Calculated properties

According to DFT (r2SCAN), ZnMgO2 in P3m1, No. 156 has an ion-clamped dielectric constant (r²SCAN) of 3.44.
At the DFT (r2SCAN) level, Sc5Sb4S in I4/m, No. 87 shows a shear modulus G of 46 GPa and a modulus of elasticity of 114 GPa.
At the DFT (r2SCAN) level, a (102) slab of Th2NdN3 in Fddd, No. 70 shows a surface energy γ of 1.29 J m-2.
At the the study of a defect in HSE06 (with r2SCAN's lattice and size correction) level, an arsenic interstitial in Sm3NS3 in Pnma, No. 62 (remark: 4f levels left out) shows a donor ionisation energy E_C − E_D calculated with HSE06 of 0.85 eV, a HSE06 defect acceptor level above the VBM of 1.33 eV and a HSE06-calculated depth ΔE of the deepest defect level from the closer of E_c and E_v of 0.93 eV.